Simulation summary

Formula & System & Theory & Result \\
\hline
AlN & pair made of a nitrogen vacancy defect and magnesium on the aluminum site, charge +1, spin 1/2, about Cs symmetry, nucleus: Al with 4 N at 1.84 to 1.90 Å, 3.16 Å from the atom with the most spin & r2SCAN on HSE06 geometries & quadrupole coupling eQVzz/h of ²⁷Al -4.27 MHz; net spin on the atom (in its Voronoi cell) 0.002 electrons \\
sapphire (Al$_{2}$O$_{3}$) & pair made of zirconium on the aluminum site and hafnium on the aluminum site, charge -1, spin 1/2, about C1 symmetry, nucleus: Al with 6 O at 1.74 to 2.06 Å, 3.33 Å from the atom with the most spin, mean of 2 alike & HSE06 & quadrupole coupling eQVzz/h of ²⁷Al -10.2 MHz; field-gradient asymmetry η 0.26; net spin on the atom (in its Voronoi cell) 0.003 electrons; net s spin on the atom (in its PAW sphere) 0.002 electrons; net p spin on the atom (in its PAW sphere) 0.002 electrons; net d spin on the atom (in its PAW sphere) 0.001 electrons \\